Computed values

Crystal, Symmetry, Method, Result
SrMg2Bi2, P-3m1, DFT (PBE), density 5.630 g/cm³; mean distance to the nearest neighbour 3.065 Å; lattice constant a 4.851 Å; lattice constant c 8.022 Å; mean distance from the Bi site to its 4 nearest neighbours 2.971 Å
hafnium zirconium molybdenum oxide Hf₂ZrMoO₈, Pmm2, DFT (PBE), density 8.483 g/cm³; mean distance to the nearest neighbour 2.099 Å; lattice constant a 3.581 Å; lattice constant b 3.582 Å; lattice constant c 10.26 Å; mean distance from the Mo site to its 4 nearest neighbours 2.091 Å
Au7GeSi, P3m1, DFT (PBE), density 15.18 g/cm³; mean distance to the nearest neighbour 2.706 Å; lattice constant a 4.712 Å; lattice constant c 8.418 Å; mean distance from the Au site to its 14 nearest neighbours 3.084 Å
Ca₃Ag₃AsP₂, P6̄2c, DFT (r2SCAN), density 5.253 g/cm³; mean distance to the nearest neighbour 2.770 Å; lattice constant a 7.095 Å; lattice constant c 8.422 Å